the gas-phase ligand exchange AlH(CH3)2 + GeH4 → AlH2(CH3) + GeH3CH3 by ωB97X-D3(BJ) → entropy of activation at 298 K and 1 bar (singlet pathway, from separated reactants) -158.5 J/(mol K), ZPE contribution to ΔH‡ relative to the separated reactants on the singlet surface 11.8 kJ mol⁻¹
reaction WOF4(g) + SiH3N(CH3)2(g) → WO(N(CH3)2)F3(g) + SiH3F(g) by ωB97X-D3(BJ) (ωB97X-V for some structures) → entropy of activation at 298 K and 1 bar (singlet pathway, from separated reactants) -199.1 J/(mol K), ZPE contribution to ΔH‡ relative to the separated reactants on the singlet surface 8.6 kJ mol⁻¹
gas-phase proton-transfer reaction Ga(C2H5)2(CH3O) + CH3OH → Ga(C2H5)(CH3O)2 + C2H6 by ωB97X-D3(BJ) → entropy of activation at 298 K and 1 bar (singlet pathway, from separated reactants) -176.3 J/(mol K), ZPE contribution to ΔH‡ relative to the separated reactants on the singlet surface -4.5 kJ mol⁻¹
gas-phase abstraction pathway from Al(C2H5)3 + CF3 to Al(CH3CH)(C2H5)2 + CHF3 by ωB97X-D3(BJ) → entropy of the doublet transition state relative to the separated reactants at 298 K and 1 bar -156.8 J/(mol K), ΔZPE‡ (doublet, relative to separated reactants) -9.9 kJ mol⁻¹